Computed values

crystal, symmetry, system, functional, remark, emission linewidth at 300 K for electron capture by the +1 charge state [eV]
triclinic ordered GeSe₀.₇₅S₀.₂₅, P1̄, "Ir_Ge defect, ordered alloy, Wyckoff position 2i with 1 S and 2 Se neighbors at an average distance of 2.53 Å", HSE06, a charge may not be stable, 0.31